Within binary-encounter-Bethe (BEB) theory on G0W0 levels//ωB97X-D3(BJ), gaseous SiMe3(NC4H8) (name: trimethyl(pyrrolidino)silane) (remark: not checked against measurements) is found to have a total electron-impact ionization cross section at 70 eV of 26.8 Å², a total electron-impact ionization cross section at 100 eV of 25.8 Å², a total electron-impact ionization cross section at 200 eV of 20.1 Å², a total electron-impact ionization cross section at 500 eV of 11.6 Å² and a total electron-impact ionization cross section at 1000 eV of 7.00 Å².
gaseous GaI3 (name: gallium triiodide) was studied in binary-encounter-Bethe (BEB) theory on G0W0 levels//ωB97X-D3(BJ) (remark: not checked against measurements), where its total electron-impact ionization cross section at 70 eV equals 18.7 Å², its total electron-impact ionization cross section at 100 eV equals 17.2 Å², its total electron-impact ionization cross section at 200 eV equals 12.7 Å², its total electron-impact ionization cross section at 500 eV equals 7.21 Å² and its total electron-impact ionization cross section at 1000 eV equals 4.36 Å².
gaseous GeH2(PH3) (name: dihydrido(phosphine)germanium) was studied in binary-encounter-Bethe (BEB) theory on G0W0 levels//ωB97X-D3(BJ) (remark: not checked against measurements), where its total electron-impact ionization cross section at 70 eV equals 10.3 Å², its total electron-impact ionization cross section at 100 eV equals 9.33 Å², its total electron-impact ionization cross section at 200 eV equals 6.71 Å², its total electron-impact ionization cross section at 500 eV equals 3.65 Å² and its total electron-impact ionization cross section at 1000 eV equals 2.14 Å².
gaseous PCl2(NEt2) (name: dichloro(diethylamino)phosphine) was studied in binary-encounter-Bethe (BEB) theory on G0W0 levels//ωB97X-D3(BJ) (remark: not checked against measurements), where its total electron-impact ionization cross section at 70 eV equals 24.2 Å², its total electron-impact ionization cross section at 100 eV equals 23.3 Å², its total electron-impact ionization cross section at 200 eV equals 18.1 Å², its total electron-impact ionization cross section at 500 eV equals 10.5 Å² and its total electron-impact ionization cross section at 1000 eV equals 6.28 Å².
gaseous Ir(OH)3 (name: trihydroxoiridium) was studied in binary-encounter-Bethe (BEB) theory on G0W0 levels//ωB97X-D3(BJ) (remark: not checked against measurements), where its total electron-impact ionization cross section at 70 eV equals 12.9 Å², its total electron-impact ionization cross section at 100 eV equals 12.9 Å², its total electron-impact ionization cross section at 200 eV equals 10.7 Å², its total electron-impact ionization cross section at 500 eV equals 6.60 Å² and its total electron-impact ionization cross section at 1000 eV equals 4.07 Å².
gaseous SnMe3(NH2) (name: amidotrimethyltin) was studied in binary-encounter-Bethe (BEB) theory on G0W0 levels//ωB97X-D3(BJ) (remark: not checked against measurements), where its total electron-impact ionization cross section at 70 eV equals 16.9 Å², its total electron-impact ionization cross section at 100 eV equals 16.2 Å², its total electron-impact ionization cross section at 200 eV equals 12.5 Å², its total electron-impact ionization cross section at 500 eV equals 7.15 Å² and its total electron-impact ionization cross section at 1000 eV equals 4.29 Å².
Within binary-encounter-Bethe (BEB) theory on G0W0 levels//ωB97X-D3(BJ), gaseous TiCpBr3 (name: tribromo(cyclopentadienyl)titanium) (remark: not checked against measurements) is found to have a total electron-impact ionization cross section at 70 eV of 28.1 Å², a total electron-impact ionization cross section at 100 eV of 26.7 Å², a total electron-impact ionization cross section at 200 eV of 20.6 Å², a total electron-impact ionization cross section at 500 eV of 11.8 Å² and a total electron-impact ionization cross section at 1000 eV of 7.08 Å².
gaseous CuF(dmap) (name: (1-dimethylamino-2-propoxo)fluorocopper) was studied in binary-encounter-Bethe (BEB) theory on G0W0 levels//ωB97X-D3(BJ) (remark: not checked against measurements), where its total electron-impact ionization cross section at 70 eV equals 20.6 Å², its total electron-impact ionization cross section at 100 eV equals 21.1 Å², its total electron-impact ionization cross section at 200 eV equals 18.4 Å², its total electron-impact ionization cross section at 500 eV equals 11.8 Å² and its total electron-impact ionization cross section at 1000 eV equals 7.44 Å².
gaseous BCl2(dmp) (name: dichloro(3-dimethylaminopropyl)borane) was studied in binary-encounter-Bethe (BEB) theory on G0W0 levels//ωB97X-D3(BJ) (remark: not checked against measurements), where its total electron-impact ionization cross section at 70 eV equals 25.6 Å², its total electron-impact ionization cross section at 100 eV equals 24.7 Å², its total electron-impact ionization cross section at 200 eV equals 19.3 Å², its total electron-impact ionization cross section at 500 eV equals 11.2 Å² and its total electron-impact ionization cross section at 1000 eV equals 6.72 Å².
Within binary-encounter-Bethe (BEB) theory on G0W0 levels//ωB97X-D3(BJ), gaseous CCl2Br (name: bromodichloromethyl radical) (remark: not checked against measurements) is found to have a total electron-impact ionization cross section at 70 eV of 12.7 Å², a total electron-impact ionization cross section at 100 eV of 12.1 Å², a total electron-impact ionization cross section at 200 eV of 9.30 Å², a total electron-impact ionization cross section at 500 eV of 5.29 Å² and a total electron-impact ionization cross section at 1000 eV of 3.17 Å².
Within binary-encounter-Bethe (BEB) theory on G0W0 levels//ωB97X-D3(BJ), gaseous SiMe(CF3) (name: methyl(trifluoromethyl)silicon) (remark: not checked against measurements) is found to have a total electron-impact ionization cross section at 70 eV of 11.0 Å², a total electron-impact ionization cross section at 100 eV of 11.1 Å², a total electron-impact ionization cross section at 200 eV of 9.45 Å², a total electron-impact ionization cross section at 500 eV of 5.89 Å² and a total electron-impact ionization cross section at 1000 eV of 3.66 Å².
Within binary-encounter-Bethe (BEB) theory on G0W0 levels//ωB97X-D3(BJ), gaseous Si(NEtMe)(OMe)3 (name: (ethylmethylamino)trimethoxysilane) (remark: not checked against measurements) is found to have a total electron-impact ionization cross section at 70 eV of 28.3 Å², a total electron-impact ionization cross section at 100 eV of 27.9 Å², a total electron-impact ionization cross section at 200 eV of 22.6 Å², a total electron-impact ionization cross section at 500 eV of 13.4 Å² and a total electron-impact ionization cross section at 1000 eV of 8.19 Å².
Within binary-encounter-Bethe (BEB) theory on G0W0 levels//ωB97X-D3(BJ), gaseous HiPr-amd (name: N,N'-diisopropylacetamidine) (remark: not checked against measurements) is found to have a total electron-impact ionization cross section at 70 eV of 27.9 Å², a total electron-impact ionization cross section at 100 eV of 27.1 Å², a total electron-impact ionization cross section at 200 eV of 21.5 Å², a total electron-impact ionization cross section at 500 eV of 12.5 Å² and a total electron-impact ionization cross section at 1000 eV of 7.58 Å².
Within binary-encounter-Bethe (BEB) theory on G0W0 levels//ωB97X-D3(BJ), gaseous SeMe(NHMe) (name: methyl(methylamido)selenium) (remark: not checked against measurements) is found to have a total electron-impact ionization cross section at 70 eV of 13.5 Å², a total electron-impact ionization cross section at 100 eV of 12.9 Å², a total electron-impact ionization cross section at 200 eV of 9.93 Å², a total electron-impact ionization cross section at 500 eV of 5.69 Å² and a total electron-impact ionization cross section at 1000 eV of 3.42 Å².
Within binary-encounter-Bethe (BEB) theory on G0W0 levels//ωB97X-D3(BJ), gaseous Ir(OMe)3 (name: trimethoxoiridium) (remark: not checked against measurements) is found to have a total electron-impact ionization cross section at 70 eV of 21.9 Å², a total electron-impact ionization cross section at 100 eV of 21.6 Å², a total electron-impact ionization cross section at 200 eV of 17.6 Å², a total electron-impact ionization cross section at 500 eV of 10.6 Å² and a total electron-impact ionization cross section at 1000 eV of 6.50 Å².
gaseous 1,3-C4H6 (name: 1,3-butadiene) was studied in binary-encounter-Bethe (BEB) theory on G0W0 levels//ωB97X-D3(BJ) (remark: not checked against measurements), where its total electron-impact ionization cross section at 70 eV equals 10.3 Å², its total electron-impact ionization cross section at 100 eV equals 9.99 Å², its total electron-impact ionization cross section at 200 eV equals 7.84 Å², its total electron-impact ionization cross section at 500 eV equals 4.55 Å² and its total electron-impact ionization cross section at 1000 eV equals 2.75 Å².